Simulation summary

With r²SCAN+rVV10//rev-vdW-DF2, we obtain for the conversion of adsorbed Mo(NH₃)Cl₂ to adsorbed Mo(HCl)(NH₂)Cl on Mo/N-terminated β-Mo₂N(001) (remark: the same calculation in rev-vdW-DF2 missed its lab check) an activation barrier from the adsorbed reactant of 1.79 eV.
With r2SCAN meta-GGA, we obtain for an O atom (bonded to 2 In and 1 Zn; to 3 In and 1 Zn without the defect; 2.83 Å from the defect) at interstitial H (charge +1; as a hydroxyl; nearest metals Zn at 2.4 Å, In at 2.7 Å, In at 2.7 Å, In at 2.7 Å and Ga at 3.4 Å) in amorphous indium gallium zinc oxide with an atomic ratio of In:Ga:Zn = 3:1:2 (remark: such values missed their lab check; a learned potential made the glass) a quadrupole coupling C_Q of ¹⁷O of 4.57 MHz and a field-gradient asymmetry η of 0.42.
With PBEsol on r²SCAN geometries, we obtain for the Al(Ta) defect in ditantalum nitride in No. 162 (Δμi ≤ 0 and vacancy E_f ≥ 0 as the only bounds on the rich limits, no limits from other compounds) (remark: not checked against measurements) a solution energy (Ta-rich, Al from bulk Al) of 1.37 eV and a solution energy (N-rich, Al from bulk Al) of -0.21 eV.
Calculations on BHCl₂* → BCl₂* + H* on Rh(211) with optB88-vdW//rev-vdW-DF2 (remark: the same calculation in rev-vdW-DF2 missed its lab check) yield an activation barrier from the adsorbed reactant of 0.16 eV and an energy of the transition state relative to the gas-phase reactant of -1.81 eV.
Calculations on tetragonal (P42/nmc) HfO₂:Sc,F with Sc at a cation-site fraction of 6.25% and F at an anion-site fraction of 3.12% (unstressed, disorder represented by a single Hf₃₀Sc₂O₆₂F₂ quasirandom cell) with DFT (PBEsol) (remark: not checked against measurements) yield a mean optical permittivity of 5.08.
Calculations on the gas-phase reaction TaCl4(NEtMe) → TaCl4(NHMe) + C2H4 with ωB97M(2)//PBE0-D3(BJ) (remark: not checked against measurements) yield an activation enthalpy at 298 K (one step) of 259.1 kJ/mol.
Calculations on the gas-phase dissociation Hf(CH2SiMe3)Cl3⁻ → HfCl3 + CH2SiMe3⁻ with ωB97M-V//ωB97X-D3(BJ) (remark: not checked against measurements) yield a dissociation energy at 0 K of 3.56 eV.
With r2SCAN meta-GGA, we obtain for W guest atoms at the symmetric (101̄2)[12̄10] tilt boundary of hcp Ru (on Ru sites, solute coverage 1.46 atoms/nm²) a shortest W-Ru distance of 2.59 Å, a Bader charge of the W solute of 0.88 e and an expansion normal to the boundary, relative to the clean one of 0.01 Å.
With HSE06 hybrid DFT, we obtain for (Y, W) co-doped monoclinic ZrO₂ (P21/c) with 12.5% Y and 6.25% W on the cation sites (unstressed, disorder represented by a single Zr₂₆Y₄W₂O₆₄ quasirandom cell) (remark: not checked against measurements) a shortest edge of the pseudocubic cell of 5.176 Å, a middle edge of the pseudocubic cell of 5.211 Å and a longest edge of the pseudocubic cell of 5.352 Å.
Calculations on the gas-phase dissociative ionization e⁻ + RuMeF3 → RuMeF2⁺ + F + 2 e⁻ with B2GP-PLYP-D3(BJ)//ωB97X-D3(BJ) (remark: not checked against measurements; a ground state's spin is unsure) yield a thermochemical threshold energy at 0 K of 12.83 eV.
Calculations on gaseous AlMe2Cl(CO) with PBE0-D3(BJ) yield a shortest Al-C distance (centre to ligand) of 1.951 Å, a longest Al-C distance (centre to ligand) of 2.231 Å, a Al-Cl distance (centre to ligand) of 2.146 Å, an intrinsic atomic orbital charge on the central Al of 0.98 e and a Bader charge on the central Al of 2.35 e.
With HSE06-D3(BJ)//r²SCAN+rVV10, we obtain for the reaction N-H* + SiMe(NMe2)3 → N-SiMe(NMe2)2* + HNMe2 (first ligand exchange) on β-Si₃N₄(0001) surface with 6.0 NH₂/nm² and 6.0 NH/nm² (surface cell area 1.50 nm²) (remark: r2SCAN+rVV10 missed its lab check on barriers) an activation barrier (from the adsorbed state) of 2.10 eV, a transition-state energy (relative to the separated reactants) of 1.39 eV, a reverse barrier (from the adsorbed products) of 2.27 eV and an overall barrier (largest rise from any state to a later one, desorption included) of 2.10 eV.